Simulation summary

r²SCAN on r²SCAN+rVV10 geometries predicts that a freestanding Hf0.5Zr0.5O2 membrane with (001) faces and 6 cation layers, derived from the monoclinic P21/c polymorph (Hf/Zr planar ordering, 2×1 surface supercell, bare, 1 Mg_Hf and 1 V_O per 53 Å² cell, dopants in the second cation layer at the face that was at the lower vacuum level before doping) (remark: the same calculation in r2SCAN+rVV10 missed its lab check) has a Mg dopant segregation energy from the center of the film (negative favors segregation) of -0.485 eV per Mg. r²SCAN+rVV10 predicts that a free-standing (100) film of 6 cation layers cut from β (C2/m) Ga2O3 (indexed on a 12.2 × 3.0 × 5.8 Å cell, 2×1 cell, bare, doped with 1 Mg for Ga and 1 interstitial H per 35 Å² cell, dopants in the second cation layer) (remark: this method missed its lab check) has a Mg dopant segregation energy from the center of the film (negative favors segregation) of -0.028 eV per Mg. r²SCAN on r²SCAN+rVV10 geometries predicts that a free-standing (001) film of 6 cation layers cut from monoclinic (P21/c) HfO2 (2×1 cell, bare, doped with 1 Mg for Hf and 1 O vacancy per 53 Å² cell, dopants in the outermost cation layer) (remark: the same calculation in r2SCAN+rVV10 missed its lab check) has a Mg dopant segregation energy from the center of the film (negative favors segregation) of -2.063 eV per Mg.